Within PBEsol, wolframite-type NbGaO4 is found to have a lowest optical phonon at the zone centre (negative if imaginary) of 134.8 cm⁻¹.
Within PBEsol, CuAg7 (Cmmm, no. 65) is found to have a lowest optical phonon at the zone centre (negative if imaginary) of 63.40 cm⁻¹.
Mg2Au2Ag (P4/mbm) was studied in PBEsol, where its lowest optical phonon at the zone centre (negative if imaginary) equals 30.12 cm⁻¹.
Pt2Rh7 (P-31m, no. 162) was studied in PET-MAD-S 1.6 (machine-learned potential), where its lowest optical phonon at the zone centre (negative if imaginary) equals 86.86 cm⁻¹.
Pd3Ta2 (I4/mmm, no. 139) was studied in SevenNet-l3i5 (machine-learned potential), where its lowest optical phonon at the zone centre (negative if imaginary) equals 55.62 cm⁻¹.
Ga2IrRuSr (I-4m2, no. 119) was studied in PET-OMat-S (machine-learned potential), where its lowest optical phonon at the zone centre (negative if imaginary) equals 39.74 cm⁻¹.
In3Ga2P4Sb (R3m) was studied in PBEsol, where its lowest optical phonon at the zone centre (negative if imaginary) equals 27.11 cm⁻¹.
V5MnRu4 (P4/mmm) was studied in SevenNet-0 (machine-learned potential), where its lowest optical phonon at the zone centre (negative if imaginary) equals 55.23 cm⁻¹.
Co8Mn (I4/mmm, no. 139) was studied in PBEsol, where its lowest optical phonon at the zone centre (negative if imaginary) equals 161.3 cm⁻¹.
Si2Te3 (P-31m) was studied in rVV10, where its lowest optical phonon at the zone centre (negative if imaginary) equals 57.73 cm⁻¹.
Within PBEsol, Rh2ScSi (I4/mmm, no. 139) is found to have a lowest optical phonon at the zone centre (negative if imaginary) of 124.6 cm⁻¹.
AuK5P2 (R-3m, no. 166) was studied in PBEsol, where its lowest optical phonon at the zone centre (negative if imaginary) equals 51.05 cm⁻¹.
ZrS2IBr (P-1, no. 2) was studied in PET-OMAD-S+D3(BJ) (machine-learned potential), where its lowest optical phonon at the zone centre (negative if imaginary) equals 58.49 cm⁻¹.
Ni2Se3S (C2/m, no. 12) was studied in rVV10, where its lowest optical phonon at the zone centre (negative if imaginary) equals 62.57 cm⁻¹.
Within PET-OMat-S (machine-learned potential), TaHfC2 (P4/nmm, no. 129) is found to have a lowest optical phonon at the zone centre (negative if imaginary) of 110.5 cm⁻¹.
PdIr2Fe (R3m, no. 160) was studied in PBEsol, where its lowest optical phonon at the zone centre (negative if imaginary) equals 73.10 cm⁻¹.